Simulation summary

Q: What does r2SCAN+rVV10 give for a single Bi adatom at a close-packed step on the W(110) surface (remark: the slab's magnetism may be an artefact)?
A: The energy at the step's foot relative to the terrace is -0.363 eV.